formula & space group & case & functional & remark & result \\
\hline
ruthenium & Fm$\bar{3}$m & in uniaxial strain normal to (100), lateral lattice held & r²SCAN & run without spin, though a magnetic state lies lower at the highest stress; past the first instability in r2SCAN & σ$_{true}$ at 9% tensile strain 34.9 GPa; σ$_{true}$ at 12% tensile strain 42.5 GPa; σ$_{true}$ at 15% tensile strain 48.5 GPa; σ$_{true}$ at 18% tensile strain 52.8 GPa; σ$_{true}$ at 21% tensile strain 55.5 GPa; σ$_{true}$ at 24% tensile strain 56.7 GPa \\
molybdenum & Im$\bar{3}$m & ordered alloy with S on 1 of 16 Mo sites, neutral Mo15S cell of symmetry P4mm, in tension along [100], other stresses relaxed & PBEsol & the cell distorts with no load, and only one orientation of that was followed & σ$_{true}$ at 15% tensile strain 21.5 GPa; σ$_{true}$ at 17.5% tensile strain 20.7 GPa \\
platinum dialuminide & Fm$\bar{3}$m & fluorite-type structure, under a constant hydrostatic tension of 2 GPa, in tension along [100], other stresses relaxed, stress and strain counted from the hydrostatic state & r²SCAN & past the first instability in r2SCAN & σ$_{true}$ at 55% tensile strain 36.7 GPa; σ$_{true}$ at 57.5% tensile strain 36.4 GPa; σ$_{true}$ at 60% tensile strain 35.9 GPa \\
tungsten carbide & P$\bar{6}$m2 & WC-type structure, in tension along [2-1-13], other stresses relaxed & RPBE & past the first instability in r2SCAN & σ$_{true}$ at 15% tensile strain 54.5 GPa; σ$_{true}$ at 17.5% tensile strain 54.8 GPa; σ$_{true}$ at 18.8% tensile strain 54.2 GPa; σ$_{true}$ at 20% tensile strain 52.8 GPa \\
zinc sulfide & F$\bar{4}$3m & in tension along [100], other stresses relaxed & RPBE & - & σ$_{true}$ at 15% tensile strain 9.86 GPa; σ$_{true}$ at 17.5% tensile strain 11.6 GPa; σ$_{true}$ at 20% tensile strain 13.4 GPa; σ$_{true}$ at 22.5% tensile strain 15.1 GPa; σ$_{true}$ at 25% tensile strain 16.8 GPa; σ$_{true}$ at 27.5% tensile strain 18.3 GPa \\
InP & F-43m & under a constant hydrostatic pressure of 4 GPa, in tension along [100], other stresses relaxed, stress and strain counted from the hydrostatic state & PBEsol & past the first instability in r2SCAN & σ$_{true}$ at 25% tensile strain 18.3 GPa \\
calcium oxide & Fm$\bar{3}$m & in tension along [111], other stresses relaxed & PBEsol & - & σ$_{true}$ at 1% tensile strain 1.92 GPa; σ$_{true}$ at 2.5% tensile strain 4.88 GPa; σ$_{true}$ at 5% tensile strain 9.92 GPa; σ$_{true}$ at 7.5% tensile strain 15.0 GPa; σ$_{true}$ at 10% tensile strain 20.1 GPa; σ$_{true}$ at 12.5% tensile strain 25.0 GPa \\
silica & P4$_{2}$/mnm & rutile-type structure, in tension along [110], other stresses relaxed & r²SCAN & past the first instability in r2SCAN & σ$_{true}$ at 5% tensile strain 22.7 GPa; σ$_{true}$ at 7.5% tensile strain 29.4 GPa; σ$_{true}$ at 10% tensile strain 33.3 GPa; σ$_{true}$ at 12.5% tensile strain 35.2 GPa; σ$_{true}$ at 15% tensile strain 35.8 GPa; σ$_{true}$ at 17.5% tensile strain 35.0 GPa \\
pentatitanium trisilicide & P6$_{3}$/mcm & Mn5Si3-type structure, in tension along [2-1-10], other stresses relaxed & RPBE & - & σ$_{true}$ at 1% tensile strain 2.18 GPa; σ$_{true}$ at 2.5% tensile strain 5.33 GPa; σ$_{true}$ at 5% tensile strain 10.1 GPa; σ$_{true}$ at 7.5% tensile strain 14.2 GPa; σ$_{true}$ at 10% tensile strain 17.8 GPa; σ$_{true}$ at 12.5% tensile strain 20.7 GPa \\
tungsten & Im$\bar{3}$m & ordered alloy with Ga on 1 of 16 W sites, neutral W15Ga cell of symmetry Pm-3m, in tension along [100], other stresses relaxed & r²SCAN & - & σ$_{true}$ at 1% tensile strain 3.82 GPa; σ$_{true}$ at 2.5% tensile strain 9.01 GPa; σ$_{true}$ at 5% tensile strain 16.4 GPa; σ$_{true}$ at 7.5% tensile strain 21.5 GPa; σ$_{true}$ at 10% tensile strain 24.3 GPa; σ$_{true}$ at 12.5% tensile strain 25.7 GPa \\
niobium nitride & Fm$\bar{3}$m & under a constant hydrostatic pressure of 8 GPa, in tension along [111], other stresses relaxed, stress and strain counted from the hydrostatic state & RPBE & in r2SCAN the structure is unstable, or nearly so, even before it's strained & σ$_{true}$ at 1% tensile strain 1.80 GPa; σ$_{true}$ at 2.5% tensile strain 4.73 GPa; σ$_{true}$ at 5% tensile strain 10.1 GPa; σ$_{true}$ at 7.5% tensile strain 14.6 GPa; σ$_{true}$ at 10% tensile strain 18.2 GPa; σ$_{true}$ at 12.5% tensile strain 20.3 GPa \\
germanium telluride & R3m & polar rhombohedral structure, in tension along [2-1-13], other stresses relaxed & RPBE & - & σ$_{true}$ at 10% tensile strain 0.72 GPa; σ$_{true}$ at 12.5% tensile strain 0.65 GPa \\
zirconium nitride & Fm$\bar{3}$m & in uniaxial strain normal to (110), lateral lattice held & RPBE & past the first instability in r2SCAN & σ$_{true}$ at 36% tensile strain 41.9 GPa \\
cobalt aluminide & Pm$\bar{3}$m & under a constant hydrostatic pressure of 8 GPa, in tension along [111], other stresses relaxed, stress and strain counted from the hydrostatic state & r²SCAN & run without spin, though a magnetic state lies lower at the highest stress & σ$_{true}$ at 30% tensile strain 38.7 GPa; σ$_{true}$ at 32.5% tensile strain 38.0 GPa \\
titanium nitride & Fm$\bar{3}$m & ordered alloy with Mn on 1 of 8 Ti sites, neutral Ti7MnN8 cell of symmetry Fm-3m, in tension along [100], other stresses relaxed & r²SCAN & - & σ$_{true}$ at 1% tensile strain 4.59 GPa; σ$_{true}$ at 2.5% tensile strain 10.5 GPa; σ$_{true}$ at 5% tensile strain 18.4 GPa; σ$_{true}$ at 7.5% tensile strain 24.0 GPa; σ$_{true}$ at 10% tensile strain 27.8 GPa; σ$_{true}$ at 12.5% tensile strain 29.9 GPa \\